α-cristobalite SiO2(101) with 4.9 single silanols per nm², bis(ethylbenzene)molybdenum adsorbed, 1.63 nm² cell by transition-state theory on ωB97M-V//r2SCAN+rVV10 (remark: not checked against measurements) → Arrhenius activation energy of molecular desorption (250 °C) 0.97 eV, log10 of the rate constant of molecular desorption in s⁻¹ (150 °C) 6.3, log10 of the rate constant of molecular desorption in s⁻¹ (250 °C) 8.5, log10 of the rate constant of molecular desorption in s⁻¹ (350 °C) 10.0, log10 of the rate constant of molecular desorption in s⁻¹ (450 °C) 11.1